Simulation summary

When PdNiGe2 [#31] is calculated with DFT (PBEsol), the cell volume per atom is 14.6 Å^3/atom. When the (11-20) surface of CaMg [R-3m] (14.8 Å film) is calculated with DFT (PBE) (remark: doubtful), the electronic density of states near the Fermi level (within about 0.2 eV) is 1.042 states/eV per atom. When the (11-20) surface of NbSiC2 [R3m] (6.4 Å film) is calculated with r2SCAN meta-GGA, the IP is 4.17 eV. When a neutral W-on-Mo antisite in MoWO6 [P4mm] (32-atom cell, from the pure elements) is calculated with SCAN (remark: doubtful: it includes the strain energy of another functional's geometry), the formation energy is -0.60 eV. We ran PET-OMat-S+D3(BJ) (machine-learned potential) on a neutral N vacancy (next to 4 In and 2 Y) in Y3ScIn2N6 [Pmmm] (24-atom cell, from the pure elements) and found that its formation energy is 1.38 eV. We ran DFT-LDA on Ru2CoPtSi8 [#10] and found that its cell parameter a is 6.898 Å, its b-axis length is 3.819 Å, its lattice parameter c is 6.933 Å, its ρ is 6.629 g/cc, its average nearest-neighbour interatomic distance is 2.337 Å and its lattice angle β of the conventional cell is 111.0 degrees. When the (11-20) surface of V2CO [R-3m] (4.4 Å film) is calculated with DFT (PBEsol), the electronic density of states near the Fermi level (within about 0.2 eV) is 0.840 states/eV per atom. We ran DFT (PBE) on the dimolybdenum carbide(11-20) surface [#164] (7.7 Å film) and found that its electronic density of states near the Fermi level (within about 0.2 eV) is 0.772 states/eV per atom. When the (11-20) surface of InAl2Sb3 [P3m1] (6.7 Å film) is calculated with DFT (PBE), the electron affinity χ is 4.65 eV. When the (001) surface of Zn2Te3O8 [C2/c] (5.8 Å film) is calculated with DFT (PBE), the IP is 5.78 eV. When ScNbSi4 [#22] is calculated with PET-OMat-S (machine-learned potential) (remark: without LO-TO splitting), the ω_max(Γ) is 402 cm^-1. We ran DFT (PBE) on the SiGeN2O(100) surface [#4] (4.8 Å film) and found that its electron affinity χ is 4.31 eV. We ran WC on the Al3SbAs2(11-20) surface [#156] (8.3 Å film) and found that its IP is 5.01 eV. We ran PBE+D3(BJ) on TaSnSe4 [#10] and found that its average layer-to-layer distance is 5.911 Å. When the (010) surface of TiNb2CN2 [Imm2] (4.3 Å film) is calculated with optB88-vdW, the electron work function is 3.39 eV. We ran DFT-LDA on MgSnPbBr6 [#149] and found that its hole effective mass (harmonic mean over directions) is 0.527 m₀. When a Zn_Ag center in beta-silver iodide [#186] (5.56% Zn) is calculated with WC (remark: doubtful: the moment doesn't fit the electron count, so bands are partly filled on this k-mesh), the M_tot per cell is 0.750 Bohr magnetons and the maximum site-projected spin moment is 0.273 Bohr magnetons. When a Bi_S center in Sn2SSe3 [#156] (1 in 4) is calculated with PBE+D3(BJ) (remark: doubtful), the substitution energy E_sub is 1.33 eV. We ran r2SCAN meta-GGA on Ni2MnGa [I4/mmm] and found that its net magnetization is 1.10 Bohr magnetons per atom. In experiments on Ni2MnGa (Fm-3m), the saturation moment per atom is 1.04 μB. We ran DFT (PBE) on the Cd2SSe(11-20) surface [#156] (6.3 Å film) (remark: doubtful: it includes the strain energy of another functional's geometry) and found that its E_surf is 0.28 J/m2. We ran r2SCAN meta-GGA on the ThPd2Si2(100) surface [#139] (8.4 Å film) and found that its electron work function is 4.15 eV. We ran RPBE on the (110) surface of MgCdSe2 [I-42d] (10.6 Å film) and found that its electron affinity χ is 3.78 eV. We ran WC on TiTaNbC3 [#156] and found that its electronic density of states near the Fermi level (within about 0.4 eV) is 0.317 states/eV per atom. When Sr2HfTiO6 [#87] is calculated with DFT (PBEsol) (remark: doubtful), the conduction-band effective mass is 0.77 m₀. We ran DFT (PBE) on Co4Ni3Cu5 [#25] and found that its net magnetization is 0.68 Bohr magnetons per atom. We ran HSE06 hybrid DFT on the (10-10) surface of HgS [P63mc] (11.0 Å film) and found that its calculated bandgap is 1.17 eV. When bulk HgS (α (cinnabar, hexagonal), P3121) is measured, the band gap is 2.0 eV. We ran DFT (PBE) on the CuGaSSe(010) surface [#9] (11.7 Å film) and found that its calculated direct gap E_g,dir is 0.997 eV. As measured, bulk CuGaSSe (I-42d) has an optical gap of 1.92 eV (absorption). When MgZnSSe [#160] is calculated with DFT (PBEsol), the cell volume per atom is 22.5 Å^3/atom. When a Se_Pt^{0} center in PtSeTe [#156] (27-atom cell) is calculated with r2SCAN+rVV10, the electronic density of states near the Fermi level (within about 0.4 eV) is 0.341 states/eV per atom. When SnGe2N4 [#11] is calculated with DFT (PBEsol), the average distance from Sn to its 4 nearest neighbors is 2.018 Å. We ran DFT-LDA on the (001) surface of CaZnF4 [I41/a] (5.6 Å film) and found that its IP is 8.59 eV. When the (010) surface of NbMo5 [Cmmm] (13.3 Å film) is calculated with DFT-LDA, the average nearest-neighbour interatomic distance is 2.662 Å, the film thickness measured between the outermost atomic centers is 10.99 Å and the shortest interatomic distance is 2.633 Å.